First-principles data

compound  space group  functional  length of lattice vector a [Å]  lattice parameter c [Å]  crystallographic density Dx [g/cm³]  ⟨dNN⟩ [Å]
GaAl4N5  R3m  PBE  3.136  38.41  3.773  1.910